Simulation summary

At the DFT-PBE level, lead on the thallium site (next to 6 Br) in Tl3ClBr2 (P-6m2) (-2.4% biaxial strain in the (0001) plane (indexed on the ordered cell), 1 in 12) shows a lattice constant a of 4.476 angstrom, a unit cell dimension c of 12.49 angstrom, a mean dopant-site bond length (CN = 6) of 3.186 angstrom and a volumetric strain based on volume per atom of -0.211 %.

According to DFT-PBE, ScAlAs2 (R-3m) has a lattice constant a of 3.806 angstrom and a unit cell dimension c of 18.84 angstrom.

At the PBE+D3(BJ) level, Al2SeS (P-6m2) shows a lattice constant a of 3.639 angstrom and a unit cell dimension c of 15.97 angstrom.

According to DFT-PBE, barium on the lead site in CaPbTi2O6 (P4mm) (site fraction 1/4) has a lattice constant a of 3.817 angstrom, a unit cell dimension c of 9.197 angstrom, a mean dopant-site bond length (CN = 8) of 2.776 angstrom and a volumetric strain based on volume per atom of 0.267 %.